compound  symmetry  case  theory  remark  result
4H-SiC  P63mc  Cl on C's site next to Mg on Si's site, 4H polytype, charge 0, spin 1/2, on the hexagonal site of C and the quasi-cubic site of Si, about C1 symmetry, nucleus: Cl with 3 Si at 2.21 to 2.47 Å and 1 Mg at 2.32 Å, part of the defect, 2.47 Å from the atom with the most spin  PBEsol on HSE06 geometries  the sign means little, as η is near 1  ³⁵Cl nuclear quadrupole coupling constant e²qQ/h 17.8 MHz
SiO2(0001) (α-quartz, bare, siloxane termination)  -  reaction H2 → H* + H* (dissociative adsorption), simulation cell of area 1.44 nm²  transition-state theory on RPBE//r²SCAN+rVV10  r2SCAN+rVV10 missed its lab check on barriers; another bond may react more easily; may be largely strain  base-10 logarithm of the forward reaction rate (s⁻¹ per vacant site) for the gaseous reactant at 1 Torr and 100 °C -44.5; base-10 logarithm of the forward reaction rate (s⁻¹ per vacant site) for the gaseous reactant at 1 Torr and 200 °C -34.2; base-10 logarithm of the forward reaction rate (s⁻¹ per vacant site) for the gaseous reactant at 1 Torr and 300 °C -27.6; base-10 logarithm of the forward reaction rate (s⁻¹ per vacant site) for the gaseous reactant at 1 Torr and 400 °C -22.9
hydroxylated α-Al2O3(0001) termination with 15.3 μ-OH/nm²  -  C atom (bonded to 3 H and O; one of 4 alike) of intact adsorbed Ti(OMe)4, coverage = 0.73/nm2  HSE06 ΔSCF on r²SCAN+rVV10 geometries  not checked against measurements  core-level C 1s binding-energy shift (relative to C bonded to 3 H and O in gaseous Ti(OMe)4) -0.92 eV
cleavage of the In–N bond by aqueous F⁻ in the In(OH)F(H2O)-NHIn(OH)2(H2O) cluster model of InN  -  with 3 extra explicit water molecules and 1 M etchant, route where the new group first attaches to the metal  LC-ωPBE-D3(BJ)/SMD//B3LYP-D4  this method missed its lab check; the metal has fewer neighbors than in many solids, so may react far more easily than its film; the metal may hold too few waters; ωB97M-V's barriers on metals are below measured ones; forms with a further bridge, which can be much lower, were left out  log10 k (Eyring, per bond, k in s⁻¹, 25 °C, 1 M etchant) 0.5
rearranged form of amorphous HfO2 with F, then modified (added HF: 1.7 per nm²)  -  recoil ejection of H2O from the surface, T = 0 K, supercell area 1.19 nm², outward normal recoil of the whole H2O species, with its O atom 0.58 Å deeper than the topmost atom and 1 O–Hf bond to the surface  r²SCAN+rVV10 on r²SCAN geometries  not checked against measurements; a learned potential made the glass  energy to remove a neutral H2O fragment to infinity without any relaxation 1.91 eV
adsorbed Ag monomer on compressively strained Ta(110) (1.5%, biaxial)  -  -  PBEsol  not checked against measurements  lowest-barrier direction's hop activation energy 0.284 eV
β-Si3N4(0001) with 6.0 NH2/nm² and 6.0 NH/nm²  -  band of the rock of CH3 bonded to C (the higher in wavenumber of 2 such; 2 modes per cell) at the reacting site after the step Ru(dmbd)(CO)3 → Ru(dmbd)(CO)2* + CO (dmbd = 2,3-dimethylbutadiene), simulation cell of 1.5 nm²  r²SCAN+rVV10  not checked against measurements; the product may have lower forms  IR intensity per cell from the dynamic dipole normal to the surface 4.2 km/mol
amorphous InGaZnO4 with 6.9 OH per nm²  -  band of the Si-H stretch of SiH2 bonded to N and O (the lower in wavenumber of 2 such; one mode per cell) at the reacting site before the step O-SiH2(NHtBu)* + H2O → O-SiH2(OH)* + tBuNH2 (earlier: SiH2(NHtBu)2 binds at O-H and loses NHtBu as tBuNH2), 1.2 nm² cell  rev-vdW-DF2  one small patch, and a learned potential made the glass  mean bond length ⟨r⟩ of the stretching bonds 1.501 Å
tetragonal SrTiO3  I4/mcm  Ir on Ti's site, net spin 3 μB at charge +2 and 2 μB at charge +1  HSE06  depends on the cell's size; may include a distortion of the host itself  configuration-coordinate difference ΔQ between the q = +2 and q = +1 equilibrium geometries 1.65 amu^½ Å; peak atomic displacement for the +2/+1 charge-state pair 0.08 Å
amorphous HfO2 on an amorphous SiO2 substrate  -  O vacancy with added 2 F (charge 0; 0.8 Å into the amorphous HfO2 from the interface; nearest its centre are F at 0.9 Å, F at 1.3 Å and Hf at 1.8 Å) in a stack  PBEsol on HSE06 geometries  atoms' shifts narrowly missed their lab check; one small model of the interface; includes a wider rearrangement of the stack  initial-state contribution to the defect-induced Hf 4f binding-energy shift of an atom 2.9 Å from the defect's center -0.53 eV; initial-state contribution to the defect-induced O 1s binding-energy shift of an atom 3.0 Å from the defect's center 0.21 eV; initial-state contribution to the defect-induced O 1s binding-energy shift of an atom 3.3 Å from the defect's center -0.32 eV; initial-state contribution to the defect-induced O 1s binding-energy shift of an atom 3.4 Å from the defect's center -0.11 eV; initial-state contribution to the defect-induced O 1s binding-energy shift of an atom 3.5 Å from the defect's center -0.03 eV; initial-state ΔBE(O 1s) due to the defect (single atom, 3rd highest ΔBE of 3 site types 3.6 Å from defect center) -0.47 eV
zincblende Ge0.5Si0.5  No. 216  Pt interstitial (Pt_{i}), ordered model, charge q = 0  r2SCAN  -  nearest-neighbor Pt–Si distance (3 Si atoms) 2.39 Å; nearest-neighbor Pt–Ge distance (3 Ge atoms) 2.51 Å
cleavage of SiH2I2* into SiHI2* + H* on a TaSi2(10-12) slab terminated by Si and pre-covered by 3.9 N(CH3)2 per nm²  -  A = 1.53 nm²  rev-vdW-DF2  not checked against measurements; an adsorbed state may be short-lived; it may split as it lands; the surface itself rearranges; the layer rearranges into a higher form than its reference, and a lower one may exist  reaction energy with each species adsorbed separately -0.17 eV